DFT results

When P-core 30° Shockley partial with P on the B site, in BP in F-43m (Burgers vector 1/6⟨112⟩, line along ⟨110⟩, glide plane (111), core structure: glide set, with its core atoms paired along the line, one defect per 12.8 Å of line) is calculated with HSE06 on r2SCAN geometries (remark: the same calculation in r2SCAN missed its lab check in Si), the E_b to the dislocation (E_b > 0 attractive), E_F at midgap, q_core = 0, q_bulk = +2 is 0.85 eV, the dislocation binding energy of the defect with charge +1, positive if attractive is 0.93 eV and the dislocation binding energy of the defect with charge 0, positive if attractive is 1.79 eV.
We ran r²SCAN on interstitial Si at the core of the basal 90° Shockley partial dislocation with C core atoms in SiC in P6_3mc (4H polytype, Burgers vector 1/3⟨1-100⟩, line along ⟨11-20⟩, glide plane (0001), core structure: glide set, with the single-period reconstruction, one defect per 12.3 Å of line) (remark: this method missed its lab check in Si; may include the metastable core's own relaxation) and found that its defect–dislocation binding energy at E_F = E_V + 0.51 eV, positive for attraction is 5.40 eV and its defect–dislocation binding energy at E_F = E_V + 2.07 eV, positive for attraction is 7.52 eV.